Calculated properties

According to PBEsol, the TaNbN2 (11-20) surface [P-6m2] (4.4 Å thick film) has a surface energy of 3.4 J/m2. At the LAK level, the Li4NH (110) surface [I4_1/a] (5.1 Å thick film) (remark: doubtful: it includes the strain energy of another functional's geometry) shows a surface energy of 0.9 J/m2. At the MACE-MPA-0 (machine-learned potential) level, the RuCuAl4 (100) surface [I422] (5.9 Å thick film) shows a surface energy of 1.6 J/m2. At the PBEsol level, the fcc Au (110) surface (13.2 Å thick film) (remark: doubtful: it includes the strain energy of another functional's geometry) shows a surface energy of 1.2 J/m2. Experiment gives Au (fcc, Fm-3m) a mean surface energy of 1.4 J/m². According to PBE, the BaZnAsF (100) surface [P4/nmm] (4.2 Å thick film) (remark: doubtful: it includes the strain energy of another functional's geometry) has a surface energy of 0.6 J/m2. At the PBE level, the (100) surface of Cd3F2Br4 [I4/mmm] (4.1 Å film) shows a surface energy of 0.2 J/m2. According to PBEsol, the BaCo2As2 (101) surface [I4/mmm] (11.0 Å thick film) has a surface energy of 1.1 J/m2. According to PET-MAD-S 1.6 (machine-learned potential), the TiTaCN (11-20) surface [R3m] (7.7 Å thick film) has a surface energy of 3.4 J/m2.